First-principles data

| crystal | case | functional | remark | result |
|---|---|---|---|---|
| initially bare Si(100), with buckled dimers (p(2×2)), after adsorbing 1.7 N per nm² | reaction N(g) → N(surface), 1.18 nm² cell | HSE06//r2SCAN+rVV10 | r2SCAN+rVV10 missed its lab check on metals; a rebuilt layer, which a real surface needn't reach | mean differential reaction energy over the range from zero to this coverage -5.96 eV |
| a-GaZnO (Ga:Zn = 1:1) | O atom (bonded to 1 Ga and 3 Zn; 3.06 Å from the defect) at an O vacancy holding one H (charge +1; as H on metal; the missing O was bonded to 1 Ga and 2 Zn; nearest metals Zn at 1.7 Å, Zn at 2.0 Å, Ga at 2.9 Å, Ga at 3.0 Å and Ga at 3.4 Å) | r2SCAN | such values missed their lab check; a learned potential made the glass | ¹⁷O quadrupole coupling constant (C_Q) 3.75 MHz; electric-field-gradient (EFG) asymmetry η 0.63 |
| 8-formula-unit SrHfO3 perovskite supercell with 1 Zn substituted for Hf and 2 La for Sr | most stable configuration found, fully relaxed, P1 symmetry, pseudocubic a ≤ b ≤ c, clamped single-domain values at 0 K | r2SCAN+rVV10 with PBEsol's Born charges and ε∞ | this method missed its lab check | directionally averaged static relative permittivity ε_r 27.3; static dielectric tensor component ε_aa 27.4; static permittivity ε_b 27.3; static k value in the c direction 27.3 |
| α-cristobalite SiO2(101) surface with 4.9 single silanol groups per nm² | band of the Hf-O stretch of OH bonded to Al and Hf (mixed with the Al-O stretch of OH bonded to Al and Hf; one mode per cell) at the reacting site after the step Hf-O-H* + AlMe3 → Hf-O-AlMe2* + CH4 (earlier: HfCl4 binds at O-H and loses Cl as HCl, then H2O replaces the grafted group's Cl with OH, releasing HCl (three times)), cell covering 1.6 square nanometres | PBEsol | such values missed their lab check in r2SCAN+rVV10; the product may have lower forms | harmonic vibrational wavenumber ν̃ 508 cm^-1 |
| single Zr atom on freestanding monolayer 1H-MoTe2 with a V_Mo defect | at the top of the penetration barrier | r2SCAN+rVV10 | - | d_⊥ from the sheet mid-plane 2.37 angstrom; net Bader charge of Zr 1.31 e; Hirshfeld-partitioned spin magnetization on Zr 1.00 Bohr magnetons; total magnetization 2 Bohr magnetons; shortest Zr-Te distance 2.69 angstrom; distortion energy of the sheet 1.63 eV |
| the gas-phase oxidative addition Rh(MeCp) + CH4 → RhH(MeCp)(CH3) | - | ωB97X-D3(BJ) | - | Hirshfeld charge of the rhodium atom in the product 0.31 e |
| polar orthorhombic (Pca21) ZrO2 with Sc on 6.25% of the cation sites and H on 3.12% of the anion sites | cell and ions relaxed to zero stress, single Zr30Sc2O62H2 SQS cell, single-domain state, 1 along the long axis, 3 along P measured from the fluorite phase | r2SCAN+rVV10 | - | electronic (clamped-ion) part of the piezoelectric coefficient e33 0.63 C m⁻²; internal-relaxation part of the piezoelectric stress coefficient e33 -2.09 C m⁻²; elastic stiffness coefficient C33, clamped-ion contribution 416 GPa |
| amorphous HfAl2O5 | reaction Hf-O + H2 → Hf-H + H-O of one molecule with one Hf-O bond, at one 2.09 Å bond picked for a low transition state, with the attacked Hf bonded to 6 O, and the leaving O to 2 Al and 1 Hf at angles of 99° and 111° to the bond, at the transition state | r2SCAN+rVV10 | a learned potential made the glass; other bonds change too; the attacked bond doesn't fully break | separation between the Hf under attack and the departing O 2.27 angstrom; distance of the molecule's attacking hydrogen atom from the attacked hafnium atom 2.83 angstrom; H–H separation between the attacking and transferring atoms of the molecule 1.22 angstrom; separation between the departing oxygen and the hydrogen being transferred 1.03 angstrom |